Crystal & System & Method & Remark & Smallest-magnitude principal value of the ¹⁹F hyperfine tensor [MHz] & Principal value of A(¹⁹F) with the second-largest magnitude [MHz] & Largest-magnitude principal value of the ¹⁹F hyperfine tensor [MHz] & Core-polarisation correction to a$_{iso}$(¹⁹F) [MHz] \\
\hline
ferroelectric orthorhombic HfO$_2$ & Mg$_{Hf}$–F$_{O}$ center, charge 0, spin 1/2, on the O site with 3 Hf at a mean 2.10 Å, about C1 symmetry, nucleus: F with 2 Hf at 2.10 to 2.22 Å and 1 Mg at 2.33 Å, part of the defect, 3.06 Å from the atom with the most spin & HSE06 & this charge is never the stable one; the electron may be partly the host's own; in a test radical the isotropic part was over 25% off the all-electron value & -5.18 & -5.25 & 6.55 & -1.16 \\